{"compound": "In3Al3AsN4Sb", "space_group": "Cm", "method": "optB88-vdW", "remark": "doubtful: it includes the strain energy of another functional's geometry", "mixing enthalpy with respect to Cm In3Al3As5Sb and Cm In3Al3N5Sb [meV/atom]": 87.57}